Calculated properties

At the MACE-MPA-0 (machine-learned potential) level, KNaTaNbO₆ [Pmm2] (remark: doubtful: the cell and its end members may not have kept one structure) shows a ΔE_mix vs. P4mm K₂TaNbO₆ and P4mm Na₂TaNbO₆ of 1.777 meV per atom.